Computed values

rev-vdW-DF2 gives Ir(cyclo-CCHCHCHCH)(CO)2* → Ir(CO)2* + cyclo-CCHCHCHCH* on Ir(111) an Ir-C bond length in the transition state (breaking bond) of 2.54 Å, a magnitude of the imaginary vibrational wavenumber at the saddle point, slab kept rigid of 46 cm-1, a transition-state net Bader charge of the adsorbate of -0.08 e and an E_ZPE(TS) − E_ZPE(IS) of -0.01 eV.